First-principles data

rhombohedral AlN<sub>2</sub>Sc in R3m, +2% uniaxial strain along [0001]; HSE; calculated band gap: 4.2 eV
orthorhombic Ni<sub>5</sub>Re in Cmmm; GGA-PBEsol; θ<sub>D</sub> from elastic constants: 461.7 K
trigonal AlGa<sub>2</sub>N<sub>2</sub>Sb in P3m1; MACE-MPA-0 (machine-learned potential); volume per atom: 17 Å³ per atom
rhombohedral AsO<sub>3</sub>Y in R3m; PET-MAD-S 1.6 (machine-learned potential); B<sub>0</sub>: 75 GPa
wurtzite-derived Mg<sub>2</sub>N<sub>3</sub>Sb; r²SCAN; volume per atom: 14 Å³ per atom
orthorhombic Mo<sub>4</sub>Nb<sub>3</sub>Ta in Pmmm, -0.8% uniaxial strain along [010]; GGA-PBEsol; calculated band gap: 0.0 eV
Cu2Sb-type manganese aluminum germanide, +2% uniaxial strain along [001], other dimensions held; r²SCAN; density of states within about 0.2 eV of the Fermi energy: 0.338 states/eV per atom; largest local magnetic moment (spin contribution): 2.692 Bohr magnetons; energy difference ΔE with respect to the unstrained lattice: 4.807 meV/atom [lab value: unstrained MnAlGe (Cu2Sb type, P4/nmm): ordered moment 1.7 μB (for Mn, M(I) site)]
MgNb2O6 in C2/m; GGA-PBEsol (remark: doubtful: the cells may differ in a second way, such as a distortion that only some of them made, so their differences needn't come from the stated change); average electronic part of the relative permittivity: 4.468
trigonal CuGa<sub>2</sub>Rh<sub>3</sub> in P-3m1; PET-OMat-S (machine-learned potential); lowest Γ-point phonon frequency excluding acoustic modes (imaginary reported as negative): 122.7 1/cm
cubic AlCoIrZr in F-43m, +1.2% biaxial strain in the (001) plane; GGA-PBEsol; lowest Γ-point phonon frequency excluding acoustic modes (imaginary reported as negative): 158.3 1/cm
monoclinic PdS<sub>3</sub>Si in C2/m, -2.25% uniaxial strain along [010]; r²SCAN+rVV10; lattice parameter a: 14.03 Å; b: 3.326 Å; unit cell dimension c: 9.193 Å; theoretical density: 3.731 g/cc; mean nearest-neighbour (NN) spacing: 2.176 Å; smallest first-neighbour distance of silicon: 2.136 Å
Ag2CdSnSe4 in I-42m; GGA-PBEsol (remark: without LO-TO splitting); highest Γ-point phonon frequency: 221 1/cm